First-principles data

Ga3Al3P5As in Pmm2, point defect Sn(P) (site 1 of 3), site fraction 1/10
functional: revPBE+D3(BJ)
remark: doubtful
total spin moment per cell: 0.312 μ_B
maximum spin magnetic moment on a single atom: 0.085 μ_B

silver iodide in Fm-3m, point defect Ca(Ag), site fraction 1/16
functional: LDA
a-axis lattice constant: 5.935 Å
average bond length at the dopant site (6 nearest neighbors): 3.038 Å
lattice volume change on a per-atom basis: 1.471 %

GaAlN2 in Pmn21
functional: HSE06@PBE
calculated band gap: 4.3 eV

PbSnSe2Te in R3m, point defect I(Te), site fraction 1/7
functional: rVV10
a-axis lattice constant: 4.231 Å
c lattice constant: 29.60 Å
average bond length at the dopant site (3 nearest neighbors): 3.343 Å
lattice volume change on a per-atom basis: 0.949 %

chromium monosilicide (001) surface in P213, film 6.8 angstroms in thickness
functional: PBEsol
remark: doubtful
DOS near EF (about ±0.2 eV): 0.894 states/eV per atom

wurtzite gallium nitride (10-10) surface in P63mc, film 5.5 angstroms in thickness
functional: HSE06@PBE
ionization potential: 6.6 eV
experiment: GaN (P63mc): ionisation energy 7.5 eV (p-type; sum of electron affinity and band gap)

InAuAl2P4 (indium gold aluminum phosphide) in Pmm2, neutral point defect Va(P) (next to 2 Al and 2 Au), relative to the pure elements, supercell of 32 atoms
functional: PBEsol
ΔEf: 1.4 eV

Sc2AlN3 (scandium aluminum nitride) in C2/m, (100) face, film 4.6 angstroms in thickness
functional: LDA
surface formation energy: 3.5 J m-2